Computed values

When a 2D sheet of chromium molybdenum oxide CrMoO₆ (-0.5% in-plane biaxial strain) is calculated with DFT-r2SCAN (remark: doubtful), the ionization energy is 9.06 eV. When a 2D sheet of hafnium zirconium titanium sulfide Hf₂ZrTi₂S₁₀ (+0.5% in-plane uniaxial strain perpendicular to the shortest lattice vector) is calculated with DFT-PBEsol, the ionization energy is 6.08 eV. When a sheet of SnPtS2Se2 is calculated with DFT-PBEsol, the ionization energy is 5.92 eV. We ran rev-vdW-DF2 on a 2D sheet of Pb₂SeS and found that its ionization energy is 4.42 eV. When a 2D sheet of bismuth tellurium chloride (+0.8% uniaxial strain along the shortest lattice vector) is calculated with DFT-PBEsol (remark: doubtful), the ionization energy is 5.90 eV. We ran DFT-PBE on a 2D sheet of Hf₂ZrS₃Se₃ and found that its ionization energy is 5.73 eV. When a 2D sheet of AlBAs₂ is calculated with DFT-PBEsol, the ionization energy is 5.15 eV. We ran r2SCAN+rVV10 on a 2D sheet of GeSSe and found that its ionization energy is 5.88 eV. When a 2D sheet of germanium(II) selenide is calculated with DFT-PBEsol, the ionization energy is 4.28 eV. We ran LAK on a 2D sheet of WMo₂S₄TeSe (remark: doubtful) and found that its ionization energy is 5.32 eV. We ran LAK on a 2D sheet of dibismuth tritelluride and found that its ionization energy is 5.62 eV. When a 2D sheet of stannic sulfide is calculated with DFT-r2SCAN, the ionization energy is 7.12 eV. When a sheet of InSe is calculated with TPSS, the ionization energy is 6.03 eV. When a 2D sheet of bismuth sulphide (+2% in-plane biaxial strain) is calculated with WC, the ionization energy is 6.71 eV. We ran DFT-PBE on a 2D sheet of indium triiodide and found that its ionization energy is 6.43 eV. We ran DFT-r2SCAN on a 2D sheet of SnSeTe and found that its ionization energy is 5.61 eV.